DFT results

Compound & Space group & Case & Functional & Remark & Result \\
\hline
Ag3Al4InLa2 & P-4m2 & lithium at the silver position (5-fold site), 1 of 12 replaced & HSE & - & near-Fermi-level density of states (DOS, window half-width ≈ 0.4 eV) 0.386 states/eV per atom \\
Ca5F2N4Nb & Amm2 & neutral fluorine-site vacancy, 36 atoms per supercell & r²SCAN+SOC & - & near-Fermi-level density of states (DOS, window half-width ≈ 0.4 eV) 0.099 states/eV per atom \\
IrNiO4 & I41md & sulfur at the oxygen position (next to 2 Ir and 1 Ni), 1 of 16 replaced & vdW-DF-cx & - & near-Fermi-level density of states (DOS, window half-width ≈ 0.4 eV) 0.626 states/eV per atom; spin polarisation near the Fermi level -0.28 %; total spin magnetic moment of the cell 3.395 μ_B; max. atomic spin moment m_s 0.949 μ_B \\
A15 SnV3 & - & - & MS-PBEl & - & near-Fermi-level density of states (DOS, window half-width ≈ 0.4 eV) 1.276 states/eV per atom \\
Sc8BiSbTe6 & Fmm2 & - & r²SCAN+SOC & - & near-Fermi-level density of states (DOS, window half-width ≈ 0.4 eV) 0.604 states/eV per atom \\
AlMo2W & P42/mmc & manganese at the tungsten position, 1 of 8 replaced & r²SCAN & - & near-Fermi-level density of states (DOS, window half-width ≈ 0.4 eV) 0.449 states/eV per atom \\
Ge6Ir7Ti4 & Im-3m & neutral germanium antisite on the iridium site (6-fold site), 34 atoms per supercell & AM05 & - & near-Fermi-level density of states (DOS, window half-width ≈ 0.4 eV) 0.796 states/eV per atom \\
Al4CoIr2Ru5Ti4 & Imm2 & middle dopant–dopant configuration & GGA-PBEsol & - & near-Fermi-level density of states (DOS, window half-width ≈ 0.4 eV) 0.289 states/eV per atom; pair association energy (negative favors association) 0.189 eV \\
Pd20Te7 & R-3 & Sn substituting for Pd (site 1 of 4), 1 in 20 & vdW-DF3-opt2 & - & near-Fermi-level density of states (DOS, window half-width ≈ 0.4 eV) 0.501 states/eV per atom \\
Co2FePd2 & P-1 & - & GGA-PBEsol & - & near-Fermi-level density of states (DOS, window half-width ≈ 0.4 eV) 1.011 states/eV per atom; spin polarisation near the Fermi level -57.15 %; max. atomic spin moment m_s 2.739 μ_B \\
Al5InP4Sb2 & P3m1 & selenium at the antimony position (next to 1 Al and 3 In), 1 of 6 replaced & r²SCAN & - & near-Fermi-level density of states (DOS, window half-width ≈ 0.4 eV) 0.175 states/eV per atom \\
Ta2V3W & R-3m & - & mBEEF & - & near-Fermi-level density of states (DOS, window half-width ≈ 0.4 eV) 0.749 states/eV per atom \\
GaNTi2 & P63/mmc & carbon at the nitrogen position, 12.5% C substitution & optPBE-vdW & - & near-Fermi-level density of states (DOS, window half-width ≈ 0.4 eV) 0.454 states/eV per atom \\
alpha-dicobalt silicide & - & - & r²SCAN & - & near-Fermi-level density of states (DOS, window half-width ≈ 0.4 eV) 0.658 states/eV per atom; spin polarisation near the Fermi level -31.79 %; max. atomic spin moment m_s 1.079 μ_B \\
HfMg2Pd9 & P4/mmm & - & HSE & - & near-Fermi-level density of states (DOS, window half-width ≈ 0.4 eV) 0.550 states/eV per atom \\
Al9CoMoNb & P312 & silver at the aluminum position (site 3 of 4), 1 of 27 replaced & r²SCAN & - & near-Fermi-level density of states (DOS, window half-width ≈ 0.4 eV) 0.625 states/eV per atom \\
hexagonal Sb2Te & P-3m1 & Fe substituting for Sb (site 2 of 3), 1 in 24 & rVV10 & - & near-Fermi-level density of states (DOS, window half-width ≈ 0.4 eV) 0.290 states/eV per atom; spin polarisation near the Fermi level -15.84 %; total spin magnetic moment of the cell 4.04 μ_B; max. atomic spin moment m_s 3.196 μ_B \\
La2Pt3RhSi4 & P-4m2 & nickel at the silicon position (site 3 of 3), 25% Ni substitution & HSE & doubtful: the average over energy may be far from the value at the Fermi level itself, and can even change the other way & near-Fermi-level density of states (DOS, window half-width ≈ 0.4 eV) 0.350 states/eV per atom \\
V3W2Al & P4/mmm & neutral W-on-Al antisite, 24-atom cell & optB86b-vdW & - & near-Fermi-level density of states (DOS, window half-width ≈ 0.4 eV) 0.855 states/eV per atom \\
Ni4UZn & F-43m & - & rMS-RPBEl & - & near-Fermi-level density of states (DOS, window half-width ≈ 0.4 eV) 1.396 states/eV per atom \\
Pd2Sn3 & P63/mmc & Ag substituting for Pd, 1 in 12 & vdW-DF-cx & - & near-Fermi-level density of states (DOS, window half-width ≈ 0.4 eV) 0.367 states/eV per atom \\
Nb3Ru12Ta & Im-3m & - & HSE & - & near-Fermi-level density of states (DOS, window half-width ≈ 0.4 eV) 0.846 states/eV per atom; shear modulus (VRH average) 146.4 GPa; isotropic Young's modulus in the Voigt–Reuss–Hill (VRH) scheme 378.9 GPa; highest Γ-point phonon frequency of the simulation cell 211.8 1/cm; formation energy referenced to the Pm-3m phases of NbRu3 and TaRu3 -0.513 meV/atom; VRH Poisson's ratio 0.294 \\
AlGeSc & P4/nmm & hafnium at the scandium position, 1 of 8 replaced & DFT-LDA & - & near-Fermi-level density of states (DOS, window half-width ≈ 0.4 eV) 0.477 states/eV per atom \\
Ga2La2Ni3 & P21/m & - & r²SCAN+rVV10 & - & near-Fermi-level density of states (DOS, window half-width ≈ 0.4 eV) 0.649 states/eV per atom \\